Simulation summary

Q: What does GGA-PBEsol give for MnFe (P6mm) (remark: doubtful)?
A: The density of states within about 0.2 eV of the Fermi level is 1.134 states/eV per atom, the spin polarisation near the Fermi level is 18.59 % and the largest spin moment on one atom is 0.809 μB.

Task: estimate the DFT-LDA result for ordered Ta₀.₂₅Nb₀.₇₅B (Pm3̄m) (+0.8% uniaxial strain along [110]).
Answer: density of states within about 0.2 eV of the Fermi level 0.219 states/eV per atom

Task: estimate the r2SCAN+rVV10 result for HfCuPb (P6₃/mmc) (on the lattice of HfCuSn).
Answer: density of states within about 0.2 eV of the Fermi level 0.305 states/eV per atom

Q: What does MS2 give for BaPdGa₆ (P4/mmm) (+2% biaxial strain in the (001) plane)?
A: The density of states within about 0.2 eV of the Fermi level is 0.375 states/eV per atom.

Q: What does mBEEF give for SrYMg₄Pd₂ (Amm2)?
A: The density of states within about 0.2 eV of the Fermi level is 0.585 states/eV per atom.

Task: estimate the r²SCAN result for Ti₂VRuN₄ (P6̄m2) (on the lattice of Ti2ZrRuN4).
Answer: density of states within about 0.2 eV of the Fermi level 0.508 states/eV per atom

Q: What does HSE give for Lu₃PdNi₂ (P4/mmm)?
A: The density of states within about 0.2 eV of the Fermi level is 0.472 states/eV per atom.

Q: What does GGA-PBEsol give for rutile CrO₂ (P4₂/mnm) (remark: not the ground state)?
A: The density of states within about 0.2 eV of the Fermi level is 0.719 states/eV per atom and the largest spin moment on one atom is 1.452 μB.

Q: What does r²SCAN give for Ba₃Pd₂Ag₂ (Immm)?
A: The density of states within about 0.2 eV of the Fermi level is 0.465 states/eV per atom.

Q: What does DFT-LDA give for Cr (Fm3̄m)?
A: The density of states within about 0.2 eV of the Fermi level is 1.762 states/eV per atom, the mean Fermi velocity is 3.435 10⁵ m/s and the energy relative to the bcc structure is 411.5 meV/atom.

Q: What does r2SCAN-L give for Zr₄AlSiC₂ (P6̄m2)?
A: The density of states within about 0.2 eV of the Fermi level is 0.402 states/eV per atom.

Q: What does rMS-RPBEl give for Ta2Mn2Cr3Ru (Pmmm) (remark: doubtful)?
A: The density of states within about 0.2 eV of the Fermi level is 0.535 states/eV per atom, the spin polarisation near the Fermi level is 68.35 % and the largest spin moment on one atom is 3.481 μB.

Q: What does GGA-PBEsol give for V3PtB4 (Pmmm) (+1.5% biaxial strain in the (001) plane)?
A: The density of states within about 0.2 eV of the Fermi level is 0.775 states/eV per atom, the energy relative to the unstrained cell is 5.062 meV/atom and the mean in-plane stress, positive in tension is 6.093 GPa.

Task: estimate the HSE result for Fe₅Ga (P4/mmm).
Answer: density of states within about 0.2 eV of the Fermi level 0.296 states/eV per atom, spin polarisation near the Fermi level -34.71 % and largest spin moment on one atom 2.892 μB

Task: estimate the HSE result for PtPdNiGa (Pmmm).
Answer: density of states within about 0.2 eV of the Fermi level 0.218 states/eV per atom, spin polarisation near the Fermi level -22.27 % and largest spin moment on one atom 0.918 μB

Q: What does r²SCAN give for Au₄Ga₃P₃ (P3m1)?
A: The density of states within about 0.2 eV of the Fermi level is 0.302 states/eV per atom.

Task: estimate the HSE result for TiCr₅Tl₂ (P4̄m2).
Answer: density of states within about 0.2 eV of the Fermi level 0.404 states/eV per atom

Q: What does r²SCAN give for Fe₆InGe (P4/mmm) (+4.5% shear strain between [110] and [001])?
A: The density of states within about 0.2 eV of the Fermi level is 0.426 states/eV per atom, the spin polarisation near the Fermi level is 0.63 % and the largest spin moment on one atom is 2.640 μB.

Task: estimate the GGA-PBEsol result for Ti6AgAu (Pm-3).
Answer: density of states within about 0.2 eV of the Fermi level 1.066 states/eV per atom

Q: What does OFR2 give for Au₃Mg (I4/mmm)?
A: The density of states within about 0.2 eV of the Fermi level is 0.293 states/eV per atom and the mean Fermi velocity is 11.54 10⁵ m/s.

Q: What does SCAN give for PtSe (R3̄m)?
A: The density of states within about 0.2 eV of the Fermi level is 0.496 states/eV per atom and the mean Fermi velocity is 6.798 10⁵ m/s.

Task: estimate the GGA-PBEsol result for V₃GeSi₅ (I4mm) (on the lattice of W3GeSi5).
Answer: density of states within about 0.2 eV of the Fermi level 0.438 states/eV per atom

Task: estimate the r2SCAN+rVV10 result for MnAl6Pb2 (P-62m).
Answer: density of states within about 0.2 eV of the Fermi level 0.342 states/eV per atom, spin polarisation near the Fermi level -24.75 % and largest spin moment on one atom 1.431 μB

Q: What does rSCAN give for Al3NbMo4 (P4/mmm)?
A: The density of states within about 0.2 eV of the Fermi level is 0.598 states/eV per atom.

Task: estimate the HSE result for CrIr7 (Fm-3m) (+1.5% biaxial strain in the (111) plane).
Answer: density of states within about 0.2 eV of the Fermi level 0.693 states/eV per atom, spin polarisation near the Fermi level 4.84 %, largest spin moment on one atom 3.131 μB, energy relative to the unstrained cell 14.80 meV/atom and mean in-plane stress, positive in tension 10.78 GPa

Task: estimate the SCAN result for MoAs₂ (Cmc2₁) (at 12 GPa).
Answer: density of states within about 0.2 eV of the Fermi level 0.146 states/eV per atom

Q: What does TM give for NiCu₅ (P3̄m1)?
A: The density of states within about 0.2 eV of the Fermi level is 0.441 states/eV per atom, the spin polarisation near the Fermi level is -10.89 % and the largest spin moment on one atom is 0.262 μB.

Task: estimate the optB88-vdW result for AgZnBi (C2/m) (+2.4% biaxial strain in the (010) plane).
Answer: density of states within about 0.2 eV of the Fermi level 0.277 states/eV per atom

Task: estimate the rev-vdW-DF2 result for AgO₂F (C222₁).
Answer: density of states within about 0.2 eV of the Fermi level 0.166 states/eV per atom

Q: What does HSE give for Co₅In₂Ni (R3m) (+1% biaxial strain in the (10-10) plane)?
A: The density of states within about 0.2 eV of the Fermi level is 0.244 states/eV per atom, the spin polarisation near the Fermi level is -19.88 % and the largest spin moment on one atom is 2.343 μB.

Task: estimate the r2SCAN-L result for V₂Cr₃ (I4/mmm).
Answer: density of states within about 0.2 eV of the Fermi level 0.681 states/eV per atom

Q: What does DFT-LDA give for HfTe (P4/nmm) (+3.6% biaxial strain in the (001) plane, other dimensions held)?
A: The density of states within about 0.2 eV of the Fermi level is 0.570 states/eV per atom, the energy relative to the unstrained cell is 45.71 meV/atom and the mean in-plane stress, positive in tension is 8.231 GPa.